Computed values

With HISS, we obtain for Ca4GeO8Si (F222) a volume of 13.4 Å³/atom. Calculations on Zr2S (Cmcm) with HSE06 yield a volume of 20.1 Å³/atom.